RuB (space group P6_3/mmc, #194)
functional: SG4
calculated band gap: 0.00 eV

CsTl2H3F6 (space group C2/m, #12)
functional: WC
energy of formation: -2.02 eV/atom

Ti3Si5C8 (space group Cm), Ge substituting for Si (site 5 of 5), 1 in 10
functional: HSE06
calculated widest gap near the Fermi level: 2.091 eV
calculated gap between filled and empty levels: 2.091 eV

ilmenite CdSnO3 (space group R-3), Bi substituting for Cd, 1 in 8
functional: r²SCAN
lattice constant a: 5.514 Å
lattice constant c: 15.17 Å
mean distance from the doped site to its 6 nearest neighbours: 2.384 Å
change in volume per atom: 2.379 %

MgCdZn4Te6 (space group P3m1, #156)
functional: HSE06
calculated widest gap near the Fermi level: 1.881 eV
calculated gap between filled and empty levels: 1.881 eV

BeLa3CrS7 (space group P63), neutral S vacancy (site 2 of 3), 24-atom cell, from the pure elements
functional: r²SCAN
remark: not the ground state
defect formation energy: 3.19 eV

LaRuPd2Al4 (space group R-3m, #166), neutral interstitial N (N_{i}), 32-atom cell, from the pure elements
functional: MS0
remark: doubtful: it includes the strain energy of another functional's geometry
defect formation energy: -1.44 eV

Ru4Pt2CoNiAl8 (space group I4/mmm, #139)
functional: LDA
remark: doubtful: it includes the strain energy of another functional's geometry
energy of formation: -0.78 eV/atom

Pt5S4Se5Te (space group P3m1, #156), Al atom occupying a Pt lattice site (Al_{Pt}) (site 3 of 5), 1 in 15
functional: rVV10
substitution energy: -1.13 eV

alpha-NaCoO2(11-20) surface, 7.2 Å film
functional: PBEsol
remark: doubtful
electron affinity: 3.53 eV

La2YIn3Te6 (space group C2/m, #12)
functional: r²SCAN
calculated band gap: 0.55 eV

In2PBi (space group I-42d), (110) surface, 8.9 Å film
functional: LDA
ionization energy: 4.84 eV

MnFe (space group P-6m2, #187), Al atom occupying a Fe lattice site (Al_{Fe}), 1 in 18
functional: AM05
density of states within about 0.4 eV of the Fermi level: 1.219 states/eV per atom

CrIrAl2(110) surface (space group Fm-3m, #225), 4.2 Å film
functional: r²SCAN
work function: 4.59 eV

Na2Li2NpO5 (space group Cm, #8)
functional: HSE06
calculated gap between filled and empty levels: 3.959 eV
largest spin moment on one atom: 0.975 μB

Ca2AuCu3Ge4 (space group P-4m2, #115), neutral Cu-on-Ge antisite (Cu_{Ge}) (site 3 of 3), 30-atom cell
functional: LDA
density of states within about 0.4 eV of the Fermi level: 0.406 states/eV per atom

MgRuO4(001) surface (space group P2_1/c, #14), 5.0 Å film
functional: MS0
remark: doubtful: it includes the strain energy of another functional's geometry
surface energy: 0.89 J/m2

BaPb2F5I (space group P4/nmm, #129), Bi atom occupying a Pb lattice site (Bi_{Pb}) (4-fold site), 1 in 8
functional: r²SCAN
lattice constant a: 6.127 Å
lattice constant c: 9.727 Å
mean distance from the doped site to its 4 nearest neighbours: 2.330 Å
change in volume per atom: -0.290 %

Ni7B3 (space group P6_3mc, #186), neutral B-on-Ni antisite (B_{Ni}) (site 2 of 3), 40-atom cell, Ni-rich
functional: PBEsol
defect formation energy: 2.93 eV

Al4Hf2ZrC6 (space group R3m, #160), neutral C monovacancy (V_{C}) (site 3 of 6), 52-atom cell, from the pure elements
functional: PET-OMAD-S (machine-learned potential)
defect formation energy: 0.97 eV

NbRu3Co2Al4(110) surface (space group P4mm, #99), 6.4 Å film
functional: HISS
calculated band gap: 0.00 eV

VMn2Zn(110) surface (space group P4/mmm, #123), 8.2 Å film
functional: r²SCAN
remark: doubtful
net moment: 1.16 μB/atom

TaRuP (space group Pnma, #62), neutral P-on-Ru antisite (P_{Ru}), 24-atom cell, from the pure elements
functional: HSE06
remark: doubtful: it includes the strain energy of another functional's geometry
defect formation energy: 3.78 eV

Zr2TiGeO8(100) surface (space group Imm2, #44), 9.9 Å film
functional: HSE06
electron affinity: 4.64 eV